First-principles data

compound, method, remark, shortest Mo–N bond length between adsorbate and surface [angstrom], d_min(Mo_ads-Mo_surf) [angstrom], shortest F–Mo bond length between adsorbate and surface [angstrom], internal Mo-P bond length of the adsorbate [angstrom], maximum F–P bond distance in the adsorbate [angstrom]
Mo(PF₃)₂* on the Mo/N-terminated β-Mo₂N(001) surface, rev-vdW-DF2, "some starts fell apart, so it may be short-lived", 2.10, 2.28, 2.31, 2.30, 1.70